First-principles data

monoclinic HfO2 (P21/c), Nb on Hf's site next to Si on Hf's site, net spin 0 μB at charge +1 and 1 μB at charge 0; HSE06 (remark: such values missed their lab check); energy released on relaxing charge state +1 from the equilibrium geometry of charge state 0 to its own: 0.92 eV; mean number of phonons emitted (Huang–Rhys factor) on relaxing in charge state +1 from the charge 0 geometry: 16; effective phonon energy at charge +1, +1/0 configuration coordinate: 53 meV; energy released on relaxing charge state 0 from the equilibrium geometry of charge state +1 to its own: 0.91 eV; mean number of phonons emitted (Huang–Rhys factor) on relaxing in charge state 0 from the charge +1 geometry: 16; effective phonon energy at charge 0, +1/0 configuration coordinate: 51 meV
bixbyite In2O3 (Ia-3), Ca on In's site, on the In site with 6 O neighbours at a mean 2.18 Å, net spin 2 μB at charge +1 and 1 μB at charge 0; DD-r²SCAN (remark: the same atoms are lower as another defect; from an extrapolated curve; such values missed their lab check); energy released on relaxing charge state +1 from the equilibrium geometry of charge state 0 to its own: 0.94 eV; mean number of phonons emitted (Huang–Rhys factor) on relaxing in charge state +1 from the charge 0 geometry: 32